Simulation summary

Sc2AlN3(001) surface (space group Immm), t_film = 9.2 Å by GGA-PBE -> calculated smallest direct gap 0.950 eV